Crystal  Symmetry  Case  Method  Remark  Theoretical energy gap [eV]  lab value
Cs3Cu2Br6  I4/mmm, no. 139  -  r²SCAN  -  0.00  -
AlSb  -  start: r²SCAN  GW (G0W0 from r2SCAN)  -  1.99  band gap = 1.58 eV (zincblende, 300 K)
AgGaTe2  I-42d  -  an optimally tuned hybrid with spin-orbit coupling  -  1.15  band gap = 1.32 eV (chalcopyrite, 300 K)
Ca2SnO4  Pbam, no. 55  -  HSE  -  4.53  band gap = 5.05 eV
Na6UMo4O18  P-1, no. 2  -  HSE  -  4.26  -
K2PtSe2  Immm, no. 71  -  DD-r2SCANH with spin-orbit coupling  -  2.40  -
Ba2Zn6Ge3  P-62m, no. 189  -  r²SCAN  -  0.00  -
Al2VO5  C2/c, no. 15  -  r²SCAN  -  1.01  -
SrHfGeO5  C2/c, no. 15  -  evGW0  -  6.64  -
Zn2SiO4 phase IV  -  -  DD-RSH-CAM with spin-orbit coupling  -  6.72  Zn2SiO4 (willemite, R-3): band gap = 5.4 eV
CuMg14AlO16  Pmmm, no. 47  -  HSE  -  2.65  -
CsCl-type LaMg  -  -  r²SCAN  -  0.00  band gap = 0 eV (a metal, no gap)
Gd3ScMo6O24  P1  -  r²SCAN  -  3.56  -
RhCu4  I4/m, no. 87  -  r²SCAN  -  0.00  -
AgCuMg28Al2O32  Cmmm, no. 65  -  r2SCANh  -  2.24  -
chalcopyrite BeSnAs2  I-42d, no. 122  start: r²SCAN  GW (G0W0 from r2SCAN)  -  1.51  -
Ba2Mg3F10  C2/m, no. 12  -  HSE  -  9.48  -
As2TeSe2  P2_1/c, no. 14  -  r²SCAN  -  1.50  As2TeSe2 (amorphous): optical gap = 1.0 eV (298 K, glass; edge at 15% transmission, 0.178 cm thick (absorption about 8 cm-1), optical transmission)
Tl2S3  P6_1, no. 169  -  HSE  -  1.17  -
ordered Cd0.125Zn0.875S  F-43m, no. 216  -  DD-RSH-CAM with spin-orbit coupling  -  3.75  -
Ca3Sn2O7  Cmc2_1, no. 36  -  HSE  -  4.53  -
Mn3FeGe2  Ibam  -  r2SCAN+rVV10  -  0.00  -
SrZnGe2  Cmcm, no. 63  -  r2SCAN+rVV10  -  0.00  -
Sb2SiTe4  R3m  -  r2SCAN+rVV10  -  0.14  -
Ga2Te3  Cc, no. 9  -  an optimally tuned hybrid with spin-orbit coupling  -  1.31  Ga2Te3 (F-43m): band gap = 1.1 eV (298 K)
InSiSe3  P-31m, no. 162  -  DD-RSH-CAM with spin-orbit coupling  -  1.89  -
Mg2CdZnS4  I-42m  -  HSE  -  3.46  -
Ag6ScF12  R-3, no. 148  -  HSE  -  0.25  -
Cd2P2Se6  R-3, no. 148  -  HSE  -  2.14  band gap = 2.28 eV (rhombohedral)
Pb2TmSbO6  C2/c, no. 15  -  HSE  4f levels left out  3.93  -
matlockite-type BaIF  -  -  HSE  -  4.98  -
Ba8V7O22  R-3m, no. 166  -  HSE  -  0.35  -